DFT results

bare TiN(100) slab, reaction MoCl5 → MoCl4* + Cl* at a full inhibitor layer of octylphosphonic acid (bound by OctPO3H2 → PC8H18O3* + ½ H2; 5.0 per nm²), in-plane cell area 1.78 nm² by rev-vdW-DF2//r²SCAN+rVV10 (remark: not checked against measurements; an unconfirmed saddle; the adsorbed precursor is ionized, so this holds only at about one per cell) => activation energy E_a referenced to the adsorbed state 1.31 eV